With SevenNet-l3i5 (machine-learned potential), we obtain for VCrC in P-31m a cell volume per atom of 10.5 Å³ per atom.
With PET-OMAD-S (machine-learned potential), we obtain for Au<sub>2</sub>Cu<sub>3</sub> in C2/m a cell volume per atom of 13.7 Å³ per atom.
With DFT (PBEsol), we obtain for Mo<sub>2</sub>In<sub>2</sub>C in P6<sub>3</sub>/mmc ((0001) in-plane biaxial strain of +2%) an electronic DOS in a window of about ±0.2 eV centered on the Fermi energy of 0.571 states/eV per atom, an elastic strain energy of 10.99 meV/atom and an average of the two in-plane principal stresses (tension taken as positive) of 5.239 GPa.
Calculations on In4NP2As in Pm with DFT (r2SCAN) (remark: without LO-TO splitting) yield a maximum zone-center phonon frequency (no LO-TO splitting) of 489 cm-1.
Calculations on KLaBr4 in P4/mmm with DFT (r2SCAN) yield a c<sub>33</sub> of 35.12 GPa, a c<sub>44</sub> of 6.52 GPa, a Poisson's ratio (Voigt–Reuss–Hill average) of 0.306, a longitudinal sound speed in the polycrystalline material of 3.185 km s⁻¹, a transverse wave speed c<sub>T</sub> in a polycrystalline solid of 1.685 km s⁻¹ and a Debye characteristic temperature from elastic data of 172.5 K.
With DFT (PBEsol), we obtain for TiNbGe2Si2 in C2 (-1.6% uniaxial strain along [010]) a computed energy band gap of 0.00 eV.
Calculations on Zr<sub>2</sub>BC in Cmcm (lattice fixed to that of Zr<sub>2</sub>BN) with DFT (PBEsol) yield a bulk modulus of 244 GPa.
Calculations on PtCuNi in P3m1 with N12 yield a cell volume per atom of 12.7 Å³ per atom.